Calculated properties

- In3Al5P8 in R3m, #160, Ti atom occupying an Al lattice site (site 4 of 5), 1/20 substitution: MACE-MPA-0 (machine-learned potential) substitution energy 0.46 eV
- Ca2Pt3Sn in R-3m, #166, Au atom occupying a Pt lattice site, 1/12 substitution: r2SCAN-L (remark: doubtful: it includes the strain energy of another functional's geometry) substitution energy 0.74 eV
- BaMgAsH in P3m1, #156, Se atom occupying an As lattice site, 1/9 substitution: r2SCAN substitution energy 0.13 eV
- Ta2Nb4Si5 in C2/c, Hf substituting for Ta, 1 in 8: r2SCAN substitution energy 0.01 eV